tetragonal As₂Na₂OTi₂ (space group I4/mmm, No. 139) / DFT-r2SCAN / shear modulus: 41 GPa / Young modulus: 102 GPa